Computed values

the reaction Ru(Me-amd)2(CO)2* → Ru(CH3NC(CH3)NCH2)(Me-amd)(CO)2* + H* on Ru(0001) precovered with 7.5 O per nm², 1.59 nm² cell, Me-amd: N,N'-dimethylacetamidinate / harmonic transition-state theory on RPBE//rev-vdW-DF2 (remark: may be too fast, as any rise to the separated fragments isn't counted) / common logarithm of the reaction probability per surface collision from the gas phase at 300 °C, layer blocking not included -25.5
elementary step CH₃OH* → CH₃* + OH* over Mo(321) in the presence of 2.7 preadsorbed CH₂CHCH₂ species per nm², 1.11 nm² cell / harmonic transition-state theory on RPBE//rev-vdW-DF2 (remark: a structure isn't fully relaxed; any barrier to entering the layer is left out) / common logarithm of the reaction probability per surface collision from the gas phase at 300 °C, layer blocking not included -9.6
reaction Rh(EtCp)(cod)* → Rh(cyclo[C(CHCH3)CHCHCHCH])(cod)* + H* on Rh(111) precovered with 7.6 O per nm², 1.57 nm² cell, cod: 1,5-cyclooctadiene / harmonic transition-state theory on RPBE//rev-vdW-DF2 (remark: the layer has a lower arrangement that the search missed; the layer rearranges into a higher form than its reference, and a lower one may exist; the search may have missed a lower arrangement of the layer; any barrier to entering the layer is left out; may be too fast, as any rise to the separated fragments isn't counted) / common logarithm of the reaction probability per surface collision from the gas phase at 300 °C, layer blocking not included -23.0
the reaction Ir(CH2CHCHCH2)(Cp)* → Ir(cyclo[CCHCHCHCH])(CH2CHCHCH2)* + H* on Ir(100) / harmonic transition-state theory on RPBE//rev-vdW-DF2 / log10 of the reaction probability per gas-surface collision at 300 °C -8.4